Computed values

Q: What does r2SCAN give for the barium nickel iodide Ba2NiI (P21/m) (cell parameters taken from Sr2NiI)?
A: The density of states within about 0.2 eV of the Fermi level is 0.739 states/eV per atom.

Q: What does r2SCAN give for the Ta-V-Ni compound TaVNi6 (Pmm2) (+3.6% (010) biaxial strain, out-of-plane dimension fixed)?
A: The density of states within about 0.2 eV of the Fermi level is 0.753 states/eV per atom, the energy relative to the unstrained cell is 46.30 meV/atom and the mean in-plane stress, positive in tension is 16.48 GPa.

Task: estimate the r2SCAN result for the Pt-Cu compound Pt3Cu2 (R-3m) (at a pressure of 5 GPa).
Answer: density of states within about 0.2 eV of the Fermi level 0.743 states/eV per atom

Task: estimate the mBEEF result for VPt2SSe5 (P3m1).
Answer: density of states within about 0.2 eV of the Fermi level 0.402 states/eV per atom, spin polarisation near the Fermi level 61.93 % and largest spin moment on one atom 1.853 μB